When Cu3AgAl2 (C2/c) is calculated with r2SCAN, the ratio of absorption cross-section to particle volume for a small sphere suspended in water at wavelengths of 400 to 700 nm is 17 μm²/μm³ and the ratio of absorption cross-section to particle volume for a small sphere suspended in water at wavelengths of 700 to 1350 nm is 3.8 μm²/μm³.

When InAu5Ag6 (Immm) is calculated with r2SCAN, the worst-axis ρ0λ is 12.6 ×10⁻¹⁶ Ω m².

When Ti3SBr6Cl (P3m1) is calculated with r²SCAN+U+rVV10, the total magnetic moment per atom is 0.00 μB per atom.

When Ti5NiRu4 (P4/mmm) is calculated with r2SCAN, the total magnetic moment per atom is 0.00 μB per atom.

We ran r2SCAN on NbUB4 (P6/mmm) and found that its uranium 6d occupation number per atom is 2.6, its mean energy of the filled uranium 6d states measured from the Fermi level is -4.07 eV, its uranium 5f occupation number per atom is 2.9, its mean energy of the filled uranium 5f states measured from the Fermi level is -1.18 eV, its niobium 4d occupation number per atom is 4.0 and its mean energy of the filled niobium 4d states measured from the Fermi level is -4.09 eV.

When C6H12N2NiO6 (P21) is calculated with HSE06, the calculated energy band gap is 4.27 eV.

We ran r2SCAN on Ir2Ni3B2 (C2/m) and found that its 450 nm reflectance is 47 %, its 550 nm reflectance is 54 %, its 633 nm reflectance is 59 % and its 650 nm reflectance is 60 %.

When PuTlRb2O6 (I4/mmm) is calculated with r2SCAN, the me* (DOS) is 4.3 m_e, the conduction band effective density of states Nc at 300 K is 2.3e+20 per cm³, the ΔE to next CB (same spin) is 0.23 eV, the valence-band hole effective mass is 2.9 m_e, the mdh* is 6.1 m_e and the effective density of states at the valence band edge at 300 K is 3.7e+20 per cm³.

When Rh6AuZn5 (Immm) is calculated with r2SCAN, the ε1 at 633 nm is -3.4 and the ε″(633 nm) is 18.

We ran r²SCAN + SOC on C13H13ClN2O2 (P21) and found that its spin-orbit-induced spin splitting in the valence band is 0.00 meV and its magnitude of the conduction-band spin splitting is 0.00 meV.

We ran r2SCAN on Sc2AsO (R-3m) and found that its minimum scandium–oxygen bond distance d_min is 2.37 Å and its minimum scandium–arsenic bond distance d_min is 2.62 Å.

We ran r2SCAN on AuCdSb (F-43m) and found that its ratio of absorption cross-section to particle volume for a small sphere suspended in water at wavelengths of 400 to 700 nm is 9.6 μm²/μm³ and its ratio of absorption cross-section to particle volume for a small sphere suspended in water at wavelengths of 700 to 1350 nm is 6.2 μm²/μm³.

We ran r2SCAN on CuRh3Y2Ge4 (P-4m2) and found that its volume per atom is 17.5 Å^3/atom.

We ran r2SCAN on Y5Si4 (P21/c) and found that its elastic stiffness C44 is 39.9 GPa, its elastic stiffness C55 is 28.6 GPa, its elastic stiffness C66 is 56.1 GPa, its elastic stiffness C15 is 11.9 GPa, its elastic stiffness C25 is 0.6 GPa and its elastic stiffness C35 is 16.9 GPa.

We ran r2SCAN on Sc2Rh5Ga (Pbam) and found that its EFG Vzz (Sc) is 0.46 ×10²¹ V/m², its (Vxx − Vyy)/Vzz at the Sc site is 0.39, its magnitude of e²qQ/h at the Sc site is 2.43 MHz, its max. NQR freq. (Sc) is 0.513 MHz, its EFG Vzz (Ga) is 3.86 ×10²¹ V/m² and its (Vxx − Vyy)/Vzz at the Ga site is 0.99.

When InGeF3 (Cm) is calculated with r²SCAN+rVV10, the minimum germanium–fluorine bond distance d_min is 1.87 Å and the minimum indium–fluorine bond distance d_min is 2.44 Å.

When Pt5Pd2Ni5 (C2/m) is calculated with r2SCAN, the density of states at the Fermi level with spin-orbit coupling is 1.11 per eV per atom.

We ran r2SCAN on MgCd(NO2)4·2H2O (C2/c) and found that its elastic stiffness C11 is 33.8 GPa, its elastic stiffness C12 is 18.8 GPa, its elastic stiffness C13 is 17.5 GPa, its elastic stiffness C22 is 38.7 GPa, its elastic stiffness C23 is 23.6 GPa and its elastic stiffness C33 is 47.2 GPa.

We ran r2SCAN on ScZrAu2 (P4/mmm) and found that its volume per atom is 19.7 Å^3/atom.

We ran r2SCAN on Ga4AuCoSc2 (Amm2) and found that its elastic stiffness C11 is 152 GPa, its elastic stiffness C12 is 112 GPa, its elastic stiffness C13 is 69.0 GPa, its elastic stiffness C22 is 195 GPa, its elastic stiffness C23 is 70.8 GPa and its elastic stiffness C33 is 204 GPa.

When Pd7LaAs2 (I4/mmm) is calculated with r2SCAN, the worst-axis ρ0λ is 31.3 ×10⁻¹⁶ Ω m².

We ran r2SCAN on Ag3F (P21/m) and found that its unscreened plasma frequency is 4.85 eV, its root-mean-square Fermi velocity is 9.03 ×10⁵ m/s, its ρ·λ is 20.2 ×10⁻¹⁶ Ω m², its lowest Drude plasma frequency is 3.17 eV, its Drude plasma energy (maximum over directions) is 7.01 eV and its resistivity × MFP along the best axis is 10.3 ×10⁻¹⁶ Ω m².

We ran r²SCAN+rVV10 on HfGeSe4 (Cmc21) and found that its hafnium 5d occupation number per atom is 2.9, its germanium 4s occupation number per atom is 1.5, its band center ε_4s − E_VBM of occupied Ge states is -8.23 eV, its germanium 4p occupation number per atom is 2.2, its selenium 4p occupation number per atom is 4.3 and its band center ε_4p − E_VBM of occupied Se states is -3.31 eV.

When Au5Rh (Cm) is calculated with r2SCAN, the enthalpy of formation is 0.09 eV per atom.